Compound; Space group; Theory; Result
rhombohedral RbK2Ag3Sb2; R-3m; DFT (PBEsol); volume 30.5 Å³/atom
HfGa2Al; I4/mmm; r²SCAN+SOC; "density of states within about 0.2 eV of the Fermi level 0.265 states/eV per atom; mean Fermi velocity 7.633 10⁵ m/s"